Relaxed structures from a DFT study of Zr(C2H5)I3 adsorbed on Al-terminated D023-ZrAl3(110)

They can include metastable forms and reference structures, such as a clean host or a free molecule. Learned potentials proposed many of the starting structures, and made any amorphous part.

A slab (Al66C2H5I3Zr19), relaxed in rev-vdW-DF2 with the first 48 atoms held:
95
Lattice="12.1265 0 0 -0.2084 12.1247 0 0 0 25" pbc="T T F"
Al 6.063 0 6
Al 0.993 1.01 6
Al 8.05 2.021 6
Al 2.979 3.031 6
Al 10.036 4.042 6
Al 4.966 5.052 6
Al -0.104 6.062 6
Al 6.952 7.073 6
Al 1.882 8.083 6
Al 8.938 9.094 6
Al 3.869 10.104 6
Al 10.925 11.114 6
Al 3.529 0.505 7.417
Zr 10.662 1.439 7.417
Zr 5.437 2.602 7.417
Al 0.444 3.537 7.417
Al 7.502 4.546 7.417
Zr 2.508 5.481 7.417
Zr 9.41 6.644 7.417
Al 4.416 7.579 7.417
Al 11.474 8.588 7.417
Zr 6.481 9.523 7.417
Zr 1.256 10.685 7.417
Al 8.389 11.62 7.417
Al 6.063 0 8.834
Al 0.993 1.01 8.834
Al 8.05 2.021 8.834
Al 2.979 3.031 8.834
Al 10.036 4.042 8.834
Al 4.966 5.052 8.834
Al -0.104 6.062 8.834
Al 6.952 7.073 8.834
Al 1.882 8.083 8.834
Al 8.938 9.094 8.834
Al 3.869 10.104 8.834
Al 10.925 11.114 8.834
Zr 3.451 0.581 10.25
Al 10.584 1.516 10.25
Al 5.515 2.525 10.25
Zr 0.522 3.46 10.25
Zr 7.423 4.623 10.25
Al 2.43 5.558 10.25
Al 9.488 6.567 10.25
Zr 4.495 7.502 10.25
Zr 11.396 8.665 10.25
Al 6.403 9.599 10.25
Al 1.334 10.608 10.25
Zr 8.467 11.543 10.25
Al 8.05 2.013 11.554
Al 10.031 4.036 11.602
Al -0.101 6.079 11.615
Al 1.888 8.087 11.563
Al 3.864 10.107 11.59
Al 5.85 12.123 11.587
Al 1.001 1.019 11.709
Al 2.977 3.032 11.694
Al 4.971 5.069 11.702
Al 6.939 7.061 11.717
Al 8.949 9.105 11.716
Al 10.91 11.111 11.708
Zr 10.657 1.446 13.045
Zr 5.425 2.61 13.043
Zr 2.499 5.494 13.047
Zr 9.416 6.633 13.028
Zr 6.462 9.535 13.046
Zr 1.24 10.713 13.071
Al 0.476 3.503 13.201
Al 3.434 0.596 13.444
Al 7.447 4.602 13.402
Al 4.48 7.517 13.423
Al 11.418 8.63 13.384
Al 8.451 11.553 13.416
Al 6.048 0.007 14.241
Al 8.025 2.005 14.193
Al 1.896 8.112 14.208
Al 3.861 10.121 14.243
Al 10.01 4.068 14.313
Al 12 6.08 14.356
Al 4.994 5.069 14.521
Al 6.958 7.066 14.529
Al 8.946 9.083 14.525
Al 10.896 11.064 14.507
Al 3.039 3.061 14.598
Al 0.959 1.018 14.724
Zr 0.544 3.492 16.044
H 1.514 11.29 16.769
H 11.802 0.61 16.948
C 0.666 1.086 16.87
I 9.914 3.218 17.041
I 0.263 6.287 17.1
H 2.774 0.534 17.189
C 1.768 0.112 17.33
I 3.105 3.594 17.429
H 0.63 1.886 17.651
H 1.442 11.993 18.399

A slab (Al66C2H5I3Zr19), relaxed in rev-vdW-DF2 with the first 48 atoms held:
95
Lattice="12.1265 0 0 -0.2084 12.1247 0 0 0 25" pbc="T T F"
Al 6.063 0 6
Al 0.993 1.01 6
Al 8.05 2.021 6
Al 2.979 3.031 6
Al 10.036 4.042 6
Al 4.966 5.052 6
Al -0.104 6.062 6
Al 6.952 7.073 6
Al 1.882 8.083 6
Al 8.938 9.094 6
Al 3.869 10.104 6
Al 10.925 11.114 6
Al 3.529 0.505 7.417
Zr 10.662 1.439 7.417
Zr 5.437 2.602 7.417
Al 0.444 3.537 7.417
Al 7.502 4.546 7.417
Zr 2.508 5.481 7.417
Zr 9.41 6.644 7.417
Al 4.416 7.579 7.417
Al 11.474 8.588 7.417
Zr 6.481 9.523 7.417
Zr 1.256 10.685 7.417
Al 8.389 11.62 7.417
Al 6.063 0 8.834
Al 0.993 1.01 8.834
Al 8.05 2.021 8.834
Al 2.979 3.031 8.834
Al 10.036 4.042 8.834
Al 4.966 5.052 8.834
Al -0.104 6.062 8.834
Al 6.952 7.073 8.834
Al 1.882 8.083 8.834
Al 8.938 9.094 8.834
Al 3.869 10.104 8.834
Al 10.925 11.114 8.834
Zr 3.451 0.581 10.25
Al 10.584 1.516 10.25
Al 5.515 2.525 10.25
Zr 0.522 3.46 10.25
Zr 7.423 4.623 10.25
Al 2.43 5.558 10.25
Al 9.488 6.567 10.25
Zr 4.495 7.502 10.25
Zr 11.396 8.665 10.25
Al 6.403 9.599 10.25
Al 1.334 10.608 10.25
Zr 8.467 11.543 10.25
Al 6.067 0 11.579
Al 8.049 2.016 11.58
Al 10.04 4.034 11.559
Al 12.02 6.067 11.581
Al 1.88 8.08 11.641
Al 3.873 10.099 11.562
Al 0.991 1.001 11.68
Al 2.962 3.022 11.707
Al 4.971 5.068 11.696
Al 6.957 7.077 11.67
Al 8.963 9.11 11.721
Al 10.915 11.09 11.721
Zr 10.645 1.44 13.041
Zr 5.451 2.588 13.028
Zr 9.426 6.623 13.029
Zr 6.478 9.538 13.038
Zr 1.285 10.66 13.046
Zr 2.478 5.499 13.113
Al 4.479 7.529 13.344
Al 3.459 0.584 13.395
Al 0.501 3.45 13.38
Al 7.424 4.617 13.386
Al 11.461 8.609 13.415
Al 8.46 11.548 13.421
Al 6.067 0.015 14.233
Al 8.035 2.019 14.233
Al 9.998 4.015 14.197
Al 3.9 10.15 14.192
Al 11.952 6.035 14.305
Al 6.982 7.103 14.448
Al 0.97 0.97 14.461
Al 4.969 4.999 14.525
Al 1.932 8.127 14.479
Al 8.974 9.089 14.547
Al 10.921 11.077 14.537
Al 3.033 3.03 14.573
Zr 2.329 5.754 16.113
H 1.253 10.14 16.548
C 2.216 8.181 16.66
H 3.225 8.627 16.701
H 0.148 8.836 17.027
I 11.754 5.772 17.132
C 1.176 9.212 17.134
I 5.073 5.944 17.16
I 2.433 2.998 17.254
H 2.245 7.419 17.493
H 1.336 9.472 18.194

A slab (Al66C2H5I3Zr19), relaxed in rev-vdW-DF2 with the first 48 atoms held:
95
Lattice="12.1265 0 0 -0.2084 12.1247 0 0 0 25" pbc="T T F"
Al 6.063 0 6
Al 0.993 1.01 6
Al 8.05 2.021 6
Al 2.979 3.031 6
Al 10.036 4.042 6
Al 4.966 5.052 6
Al -0.104 6.062 6
Al 6.952 7.073 6
Al 1.882 8.083 6
Al 8.938 9.094 6
Al 3.869 10.104 6
Al 10.925 11.114 6
Al 3.529 0.505 7.417
Zr 10.662 1.439 7.417
Zr 5.437 2.602 7.417
Al 0.444 3.537 7.417
Al 7.502 4.546 7.417
Zr 2.508 5.481 7.417
Zr 9.41 6.644 7.417
Al 4.416 7.579 7.417
Al 11.474 8.588 7.417
Zr 6.481 9.523 7.417
Zr 1.256 10.685 7.417
Al 8.389 11.62 7.417
Al 6.063 0 8.834
Al 0.993 1.01 8.834
Al 8.05 2.021 8.834
Al 2.979 3.031 8.834
Al 10.036 4.042 8.834
Al 4.966 5.052 8.834
Al -0.104 6.062 8.834
Al 6.952 7.073 8.834
Al 1.882 8.083 8.834
Al 8.938 9.094 8.834
Al 3.869 10.104 8.834
Al 10.925 11.114 8.834
Zr 3.451 0.581 10.25
Al 10.584 1.516 10.25
Al 5.515 2.525 10.25
Zr 0.522 3.46 10.25
Zr 7.423 4.623 10.25
Al 2.43 5.558 10.25
Al 9.488 6.567 10.25
Zr 4.495 7.502 10.25
Zr 11.396 8.665 10.25
Al 6.403 9.599 10.25
Al 1.334 10.608 10.25
Zr 8.467 11.543 10.25
Al 6.057 0.008 11.556
Al 8.052 2.024 11.583
Al 10.032 4.037 11.58
Al 12.016 6.067 11.562
Al 1.887 8.088 11.603
Al 3.867 10.101 11.587
Al 1.017 1.025 11.728
Al 2.983 3.039 11.683
Al 4.98 5.076 11.721
Al 6.929 7.058 11.721
Al 8.932 9.09 11.675
Al 10.921 11.104 11.691
Zr 10.657 1.45 13.033
Zr 5.457 2.602 13.039
Zr 2.484 5.504 13.037
Zr 9.412 6.624 13.039
Zr 6.454 9.546 13.032
Zr 1.269 10.668 13.12
Al 3.474 0.583 13.36
Al 0.528 3.438 13.436
Al 7.428 4.62 13.427
Al 4.442 7.552 13.416
Al 11.391 8.638 13.366
Al 8.453 11.558 13.375
Al 6.093 0.03 14.2
Al 8.07 2.026 14.235
Al 10.04 4.025 14.23
Al 11.996 6.027 14.201
Al 3.914 10.141 14.312
Al 1.854 8.043 14.353
Al 8.893 9.071 14.45
Al 3.017 3.077 14.457
Al 4.964 5.091 14.545
Al 6.92 7.078 14.547
Al 10.886 11.161 14.517
Al 0.978 0.99 14.687
Zr 1.353 10.663 16.143
C 1.32 0.983 16.812
H 0.334 2.94 16.76
H 2.324 1.425 16.928
H 11.357 1.6 17.132
I 1.593 7.914 17.137
I 4.058 10.974 17.094
I 10.756 10.524 17.231
C 0.249 1.982 17.297
H 1.315 0.167 17.591
H 0.366 2.195 18.372

A slab (Al66C2H5I3Zr19), relaxed in rev-vdW-DF2 with the first 48 atoms held:
95
Lattice="12.1265 0 0 -0.2084 12.1247 0 0 0 25" pbc="T T F"
Al 6.063 0 6
Al 0.993 1.01 6
Al 8.05 2.021 6
Al 2.979 3.031 6
Al 10.036 4.042 6
Al 4.966 5.052 6
Al -0.104 6.062 6
Al 6.952 7.073 6
Al 1.882 8.083 6
Al 8.938 9.094 6
Al 3.869 10.104 6
Al 10.925 11.114 6
Al 3.529 0.505 7.417
Zr 10.662 1.439 7.417
Zr 5.437 2.602 7.417
Al 0.444 3.537 7.417
Al 7.502 4.546 7.417
Zr 2.508 5.481 7.417
Zr 9.41 6.644 7.417
Al 4.416 7.579 7.417
Al 11.474 8.588 7.417
Zr 6.481 9.523 7.417
Zr 1.256 10.685 7.417
Al 8.389 11.62 7.417
Al 6.063 0 8.834
Al 0.993 1.01 8.834
Al 8.05 2.021 8.834
Al 2.979 3.031 8.834
Al 10.036 4.042 8.834
Al 4.966 5.052 8.834
Al -0.104 6.062 8.834
Al 6.952 7.073 8.834
Al 1.882 8.083 8.834
Al 8.938 9.094 8.834
Al 3.869 10.104 8.834
Al 10.925 11.114 8.834
Zr 3.451 0.581 10.25
Al 10.584 1.516 10.25
Al 5.515 2.525 10.25
Zr 0.522 3.46 10.25
Zr 7.423 4.623 10.25
Al 2.43 5.558 10.25
Al 9.488 6.567 10.25
Zr 4.495 7.502 10.25
Zr 11.396 8.665 10.25
Al 6.403 9.599 10.25
Al 1.334 10.608 10.25
Zr 8.467 11.543 10.25
Al 3.864 10.11 11.546
Al 6.069 0.004 11.641
Al 8.052 2.018 11.577
Al 10.031 4.051 11.557
Al -0.104 6.067 11.58
Al 1.878 8.081 11.58
Al 0.988 1.006 11.671
Al 2.975 3.015 11.698
Al 4.983 5.059 11.708
Al 6.954 7.082 11.681
Al 8.949 9.118 11.723
Al 10.9 11.098 11.719
Zr 10.646 1.461 13.027
Zr 2.495 5.491 13.033
Zr 9.425 6.644 13.042
Zr 6.451 9.546 13.042
Zr 1.255 10.668 13.035
Zr 5.469 2.581 13.114
Al 3.466 0.55 13.358
Al 0.52 3.466 13.394
Al 7.444 4.632 13.378
Al 4.488 7.495 13.405
Al 11.395 8.664 13.43
Al 8.402 11.6 13.396
Al 10.074 4.07 14.195
Al -0.091 6.067 14.232
Al 1.875 8.069 14.231
Al 3.83 10.056 14.168
Al 8.119 2.05 14.296
Al 0.962 0.981 14.449
Al 2.976 3.074 14.531
Al 6.977 7.114 14.465
Al 10.885 11.122 14.548
Al 5.811 12.063 14.486
Al 4.912 5.047 14.578
Al 8.928 9.14 14.551
Zr 5.627 2.324 16.111
H 4.917 9.958 16.672
C 5.705 11.995 16.661
H 3.648 11.209 16.827
H 6.725 11.579 16.765
I 8.36 2.366 17.103
C 4.679 10.942 17.11
I 2.931 2.062 17.18
I 5.502 5.075 17.26
H 5.926 0.644 17.479
H 4.692 10.812 18.205

A slab (Al66C2H5I3Zr19), relaxed in rev-vdW-DF2 with the first 48 atoms held:
95
Lattice="12.1265 0 0 -0.2084 12.1247 0 0 0 25" pbc="T T F"
Al 6.063 0 6
Al 0.993 1.01 6
Al 8.05 2.021 6
Al 2.979 3.031 6
Al 10.036 4.042 6
Al 4.966 5.052 6
Al -0.104 6.062 6
Al 6.952 7.073 6
Al 1.882 8.083 6
Al 8.938 9.094 6
Al 3.869 10.104 6
Al 10.925 11.114 6
Al 3.529 0.505 7.417
Zr 10.662 1.439 7.417
Zr 5.437 2.602 7.417
Al 0.444 3.537 7.417
Al 7.502 4.546 7.417
Zr 2.508 5.481 7.417
Zr 9.41 6.644 7.417
Al 4.416 7.579 7.417
Al 11.474 8.588 7.417
Zr 6.481 9.523 7.417
Zr 1.256 10.685 7.417
Al 8.389 11.62 7.417
Al 6.063 0 8.834
Al 0.993 1.01 8.834
Al 8.05 2.021 8.834
Al 2.979 3.031 8.834
Al 10.036 4.042 8.834
Al 4.966 5.052 8.834
Al -0.104 6.062 8.834
Al 6.952 7.073 8.834
Al 1.882 8.083 8.834
Al 8.938 9.094 8.834
Al 3.869 10.104 8.834
Al 10.925 11.114 8.834
Zr 3.451 0.581 10.25
Al 10.584 1.516 10.25
Al 5.515 2.525 10.25
Zr 0.522 3.46 10.25
Zr 7.423 4.623 10.25
Al 2.43 5.558 10.25
Al 9.488 6.567 10.25
Zr 4.495 7.502 10.25
Zr 11.396 8.665 10.25
Al 6.403 9.599 10.25
Al 1.334 10.608 10.25
Zr 8.467 11.543 10.25
Al 8.042 2.024 11.557
Al 10.041 4.044 11.584
Al 12.018 6.06 11.623
Al 1.877 8.086 11.562
Al 3.869 10.106 11.58
Al 5.849 12.123 11.581
Al 1.008 1.033 11.723
Al 2.955 3.019 11.727
Al 4.957 5.05 11.687
Al 6.94 7.053 11.715
Al 8.951 9.098 11.69
Al 10.929 11.12 11.668
Zr 10.639 1.457 13.028
Zr 5.436 2.585 13.043
Zr 6.466 9.532 13.033
Zr 1.274 10.683 13.039
Zr 2.482 5.508 13.054
Zr 9.433 6.621 13.103
Al 11.419 8.667 13.326
Al 3.452 0.578 13.428
Al 0.466 3.515 13.407
Al 7.419 4.603 13.389
Al 4.5 7.509 13.411
Al 8.463 11.543 13.37
Al 8.02 1.983 14.192
Al 1.925 8.113 14.193
Al 3.882 10.109 14.233
Al 5.853 12.109 14.234
Al 10.005 3.988 14.3
Al -0.066 6.11 14.396
Al 4.934 5.029 14.474
Al 8.87 9.086 14.503
Al 10.963 11.152 14.455
Al 0.985 1.047 14.551
Al 2.939 3.033 14.555
Al 6.957 7.112 14.615
Zr 9.76 6.529 16.155
H 0.438 7.492 16.582
H 0.695 5.735 16.654
C -0.064 6.529 16.758
I 9.766 3.74 17.064
I 9.869 9.41 17.067
I 7.033 6.652 17.352
C 11.512 6.497 18.195
H 10.387 6.573 18.305
H 11.759 5.56 18.707
H 11.871 7.357 18.776
